Calculated properties

## Cu2Si (P-62m, #189), on the lattice of Pd2Si
DFT-r2SCAN results
theoretical energy gap: 0.00 eV